compound; symmetry; system; functional; remark; result
Zr2AgAl; I4/mmm, No. 139; -; vdW-DF2; doubtful: it includes the strain energy of another functional's geometry; formation energy -0.17 eV/atom
CsNa2TaSe2S2; Fmm2, No. 42; -; GGA-PBEsol; -; formation energy -1.09 eV/atom
K3Na3Pt3SbTe5; P1, No. 1; dopants far apart; HSE; -; shortest distance between the two Sb atoms 4.905 Å
Hf4CuSi; P4/mcc, No. 124; -; GGA-PBEsol; -; density of states within about 0.4 eV of the Fermi level 0.943 states/eV per atom
YTaN2; P63/mmc, No. 194; -; PET-MAD-S 1.6 (machine-learned potential); -; formation energy -1.67 eV/atom
LiBaBi; P63/mmc, No. 194; (11-20) surface, film thickness 7.5 Å; HSE; -; electron affinity 3.08 eV
WNi4; I4/m, No. 87; (101) surface, film thickness 11.9 Å; GGA-PBEsol; -; density of states within about 0.2 eV of the Fermi level 0.904 states/eV per atom
Sc4CoRh5Sn4; Pm; -; GGA-PBEsol; -; volume 17.5 Å³/atom
SrPdF6; R-3m; (11-20) surface, 7.3 Å film; HISS; -; computed smallest direct gap 5.631 eV
Y3Rh2NiIn3; P-62m, No. 189; (10-10) surface, film thickness 6.4 Å; r²SCAN; -; "mean distance to the nearest neighbour 2.732 Å; distance between the film's outermost nuclei 4.944 Å; shortest distance between two atoms 2.620 Å"
Zr6VGa2; -; thin film exposing the (10-10) face, roughly 13 angstroms thick, using the ordered phase's crystallographic axes; optPBE-vdW; -; density of states within about 0.2 eV of the Fermi level 1.106 states/eV per atom
Sr2NiGe; R3m, No. 160; neutral strontium vacancy (site 1 of 2), 28 atoms per supercell, pure elements as reference; optPBE-vdW; doubtful: it includes the strain energy of another functional's geometry; formation energy 2.04 eV
Ca2AlNbO6; P21/c; -; GGA-PBEsol; without LO-TO splitting; highest zone-center phonon frequency 813 cm-1
Mg4Pd2Sn5; P2/m; Cd substituting for Sn (site 2 of 3), 1 in 15; r²SCAN; -; density of states within about 0.4 eV of the Fermi level 0.321 states/eV per atom
CdSb2O6; P-31m, No. 162; molybdenum at the antimony position, substitution level 1/6; vdW-DF; -; "net spin moment of the cell 0.926 μB; largest spin moment on one atom 0.639 μB"
SnGe2Si5; Pmm2; C substituting for Ge (site 2 of 2), 1 in 8; MACE-MPA-0 (machine-learned potential); -; substitution energy 1.66 eV
Nb2Co3Ag; Ama2, No. 40; -; vdW-DF-cx; -; density of states within about 0.4 eV of the Fermi level 1.260 states/eV per atom
CaY2Cu; P4/mmm, No. 123; (110) surface, film thickness 4.9 Å; GGA-PBEsol; -; density of states within about 0.2 eV of the Fermi level 0.966 states/eV per atom
AuAg5Zn6; Cmmm; Al substituting for Zn (next to 6 Ag and 2 Au), 1 in 18; r²SCAN; -; density of states within about 0.4 eV of the Fermi level 0.229 states/eV per atom
Zn2SiF8; C2/m, No. 12; -; HSE; -; computed band gap 7.02 eV
La2PtSi2; C2/m, No. 12; (010) surface, film thickness 4.3 Å; GGA-PBEsol; -; computed band gap 0.00 eV
Cs2TlSb; Imm2, No. 44; (010) surface, film thickness 9.4 Å; HSE; -; ionization energy 2.12 eV
TaPd2; -; thin film exposing the (001) face, roughly 12 Å in thickness, outermost Pd sites occupied by Ni; DFT-LDA; -; density of states within about 0.2 eV of the Fermi level 0.788 states/eV per atom
ScRu2Ge2; I4/mmm, No. 139; neutral germanium vacancy, 25-atom supercell; r2SCAN+SOC; -; density of states within about 0.4 eV of the Fermi level 0.534 states/eV per atom
Mo5S7SeTe2; -; iodine at the tellurium position (site 2 of 2) in a sheet, with 16.7% iodine; GGA-PBEsol; -; "computed widest gap near the Fermi level 1.171 eV; computed gap between filled and empty levels 0.077 eV"
BaMgBi2; P4/nmm, No. 129; -; MACE-MPA-0 (machine-learned potential); -; lowest optical phonon at the zone centre (negative if imaginary) -38.82 cm⁻¹
Sr3CoRuO6; R-3c; Ta substituting for Ru, 1 in 4; r2SCAN+rVV10; -; substitution energy -6.25 eV
β-MnO2; P42/mnm, No. 136; neutral native oxygen interstitial, 24-atom supercell; HSE; -; "net spin moment of the cell 0.000 μB; largest spin moment on one atom 2.547 μB"
ScV3B8; P6/mmm, No. 191; -; r2SCAN+rVV10; -; density of states within about 0.4 eV of the Fermi level 0.294 states/eV per atom
SrRh2Ga2; P4/nmm, No. 129; (100) surface, film thickness 4.3 Å; optB88-vdW; doubtful: it includes the strain energy of another functional's geometry; surface energy 1.15 J/m2
PdPt5Cu4; P2/m, No. 10; -; PET-OMat-S (machine-learned potential); -; volume 14.2 Å³/atom
Hf4AlGeB2; Amm2, No. 38; -; PET-OMat-S (machine-learned potential); -; volume 17.5 Å³/atom